Simulation summary

GGA-PBEsol gives a (010)-oriented Mn6Ga5Al surface (Cmmm) (11.4 Å thin film) a surface energy of 1.76 J/m². r²SCAN predicts that a Zn_Pd center in TiPdSi (Pnma) (substitution level 1/16) has a lattice constant a of 6.329 Å, a lattice constant b of 3.771 Å, a lattice constant c of 7.385 Å, a mean distance from the doped site to its 12 nearest neighbours of 2.745 Å and a change in volume per atom of -0.052 %. GGA-PBEsol predicts that Zr2Ti2N3 (C2/m) (remark: without LO-TO splitting) has a top optical phonon of 602 cm⁻¹. HSE gives a (001)-oriented RbCuTe3 surface (C2/c) (11.5 Å thin film) (remark: doubtful: it includes the strain energy of another functional's geometry) a surface energy of 0.14 J/m². GGA-PBEsol gives a (11-20)-oriented CsAgSnCl6 surface (P312) (6.8 Å thin film) an electron affinity of 4.93 eV. PET-OMat-S (machine-learned potential) gives RhPtCu4 (P4/mmm) a bulk modulus of 172 GPa. r²SCAN predicts that a P_Se center in a sheet of Sn2Te2Se (substitution level 1/7) has a calculated gap between filled and empty levels of 0.000 eV. HISS+SOC gives a (11-20)-oriented Cs3GaF6 surface (R-3) (13.4 Å thin film) an electron affinity of 1.16 eV. r²SCAN+rVV10 gives tetragonal molybdenum digermanide a density of states within about 0.4 eV of the Fermi level of 0.197 states/eV per atom. rev-vdW-DF2 predicts that a B_C center (next to 4 Nb and 1 Ta) in ordered Ta0.5Nb0.5C (P-3m1) (substitution level 1/16) (remark: doubtful: it includes the strain energy of another functional's geometry) has a substitution energy of 0.49 eV. HSE gives a (101)-oriented BaNiAuP surface (P4/nmm) (7.3 Å thin film) a calculated band gap of 0.00 eV. PET-OMAD-S (machine-learned potential) gives a Sn_Al center in YAlN2 (P-4m2) (substitution level 1/8) a substitution energy of 2.40 eV. HSE gives a substitutional vanadium impurity at the silicon site in AlB2-type yttrium disilicide (substitution level 1/24) a density of states within about 0.4 eV of the Fermi level of 0.416 states/eV per atom, a spin polarisation near the Fermi level of -3.24 %, a net spin moment of the cell of 3.102 μB and a largest spin moment on one atom of 2.447 μB. r²SCAN predicts that a Rb_Fr (q = 0) center in Fr2RbGaF6 (Fm-3m) (cell size N_atoms = 30) has a calculated widest gap near the Fermi level of 6.725 eV and a calculated gap between filled and empty levels of 6.725 eV. GGA-PBEsol predicts that a neutral V vacancy in TiVO3 (R32) (40-atom cell) (remark: not the ground state) has a density of states within about 0.4 eV of the Fermi level of 0.537 states/eV per atom, a spin polarisation near the Fermi level of 31.39 %, a net spin moment of the cell of 12.04 μB and a largest spin moment on one atom of 1.349 μB. HSE gives a (10-10)-oriented SrNi3Ge2 surface (P6_3/mmc) (10.4 Å thin film) a calculated band gap of 0.00 eV.